First-principles data

Pt6AlIn intermetallic (P4/mmm, No. 123), P4/mmm configuration, 67% heteroatomic pairs; hybrid DFT (HSE06); calculated band gap E_g: 0.00 eV
ruthenium oxide RuO4 (C2/c, No. 15), (001)-plane biaxial strain: +2%; DD-r2SCANH; calculated band gap E_g: 4.79 eV